First-principles data

NiFe2Mn (space group I4/mmm), biaxially strained by +1% in the (001) plane by PET-OMat-S (machine-learned potential) → strain energy 1.469 meV/atom, ⟨σ_∥⟩ (tension positive) 1.988 GPa
Rh (space group P63/mmc), biaxially strained by +2% in the (0001) plane by PET-OMat-S (machine-learned potential) → strain energy 15.15 meV/atom, ⟨σ_∥⟩ (tension positive) 8.278 GPa
B2AsSb (space group R3m), biaxially strained by +2.4% in the (0001) plane by TM → strain energy 16.12 meV/atom, ⟨σ_∥⟩ (tension positive) 6.620 GPa
α-WO3 (space group P4/nmm), +1.5% shear deformation between [001] and [110] by optB88-vdW → strain energy 0.556 meV/atom, shear stress 0.865 GPa
SnPb4Se2Te3 (space group R3m), biaxially strained by -1.5% in the (0001) plane by DFT-PBEsol → strain energy 3.016 meV/atom, ⟨σ_∥⟩ (tension positive) -1.021 GPa
InSc2YN4 (space group Cmmm), biaxially strained by -0.5% in the (001) plane by WC → strain energy 0.958 meV/atom, ⟨σ_∥⟩ (tension positive) -2.072 GPa
IrLiRb2Br6 (space group P-3m1), biaxially strained by +2.4% in the (11-20) plane by DFT (r2SCAN) → strain energy 2.758 meV/atom, ⟨σ_∥⟩ (tension positive) 0.568 GPa
4H-ZnS, -0.5% axial strain in the [0001] direction by DFT-PBEsol → strain energy 0.289 meV/atom, uniaxial stress (tension positive) -0.620 GPa
InGeTe2 (space group R-3m), biaxially strained by +1.5% in the (0001) plane by PET-OMAD-S (machine-learned potential) → strain energy 2.380 meV/atom, ⟨σ_∥⟩ (tension positive) 0.924 GPa
ordered Sn0.4Si0.1Ge0.5 (space group Imm2), biaxially strained by -3% in the (010) plane by MACE-MPA-0 (machine-learned potential) → strain energy 13.29 meV/atom, ⟨σ_∥⟩ (tension positive) -2.613 GPa
C (space group Fd-3m), -1.2% axial strain in the [111] direction by r2SCAN+D4 → strain energy 3.212 meV/atom, uniaxial stress (tension positive) -15.46 GPa
ordered Mg0.5Zn0.5O (space group R3m), biaxially strained by -1.5% in the (0001) plane by PET-OMAD-S (machine-learned potential) → strain energy 4.098 meV/atom, ⟨σ_∥⟩ (tension positive) -3.726 GPa
Al2In2N3P (space group Cm), +1.5% axial strain in the [001] direction by DFT (LDA) → strain energy 1.717 meV/atom, uniaxial stress (tension positive) 2.508 GPa
AlGe2Sb (space group I-42d), +1.6% biaxial strain in the (001) plane, other dimensions held by LAK → strain energy 5.434 meV/atom, ⟨σ_∥⟩ (tension positive) 1.887 GPa
Li2ClI (space group I-42d), +1.5% biaxial strain in the (001) plane by DFT (LDA) → strain energy 0.517 meV/atom, ⟨σ_∥⟩ (tension positive) 0.212 GPa
AlCuS2 (space group P63/mmc), +2.4% axial strain along [11-20] at fixed cross-section by r2SCAN+D3(BJ)-ATM → strain energy 3.991 meV/atom, uniaxial stress (tension positive) 2.832 GPa